DFT results

* Al2 Cu1 Ni1 in P4/mmm, +2% (001) biaxial strain: PBEsol density of states within about 0.2 eV of the Fermi energy 0.262 states/eV per atom
* gallium selenide in Fm-3m: LDA density of states within about 0.2 eV of the Fermi energy 0.377 states/eV per atom, average v_F 10.74 10⁵ m/s, relative energy vs. the P-6m2 polymorph 153.1 meV per atom